First-principles data

At the HSE06 level, the zinc-carbon pair (Zn_{Si}–Cᵢ) in diamond cubic Si (remark: Zn_Si–C_i(+1) can rearrange into a lower defect; Zn_Si–C_i(+1) has rearranged away from the named sites; the host may rearrange around Zn_Si–C_i(+1); Zn_Si–C_i can rearrange into a lower defect) shows a total magnetisation (charge state +1) of 1 μB. At the HSE06 level, the fluorine-vacancy pair (F_{O}–Vac_{Zr}) in monoclinic ZrO₂ (space group P2₁/c, #14) (remark: F_O–v_Zr can rearrange into a lower defect) shows a total magnetisation (charge state -3) of 0 μB. According to HSE06, Ga on Si's site next to Hf on Si's site in alpha-quartz SiO2 (space group P3221) (remark: Ga_Si–Hf_Si(0) has rearranged away from the named sites) has a total magnetisation (charge state 0) of 1 μB. At the HSE06 level, the beryllium-vacancy pair (Be_{Ga}–Vac_{O}) in monoclinic Ga₂O₃ shows a total magnetisation (charge state +1) of 0 μB and a total magnetisation (charge state -1) of 0 μB.